Cu2CdIn2Se5 in Cm by r2SCANh => net magnetization 0.00 Bohr magnetons per atom